Simulation summary

| formula | symmetry | system | method | remark | result |
|---|---|---|---|---|---|
| Hf2 N5 V3 | R3̄m | biaxially strained by -0.8% in the (0001) plane | SevenNet-l3i5 (machine-learned potential) | - | total energy per atom referenced to zero strain 1.225 meV per atom; mean in-plane stress (negative in compression) -2.471 GPa |
| SnSi5C6 | P3m1 | -1.2% biaxial strain in the (0001) plane | PBE+D3 | doubtful: it includes the strain energy of another functional's geometry | total energy per atom referenced to zero strain 3.911 meV per atom |
| Fe4 N1 | Pm3̄m | under uniaxial strain of +1% in the [001] direction, other dimensions fixed | GGA-PBE | doubtful | total energy per atom referenced to zero strain 0.133 meV per atom; uniaxial stress (+ tensile, − compressive) 0.053 GPa |
| Al8 Co1 Lu2 | P4/mmm | +2.25% shear deformation between [100] and [001] | PET-OMAD-S (machine-learned potential) | - | total energy per atom referenced to zero strain 1.717 meV per atom; shearing stress 1.431 GPa |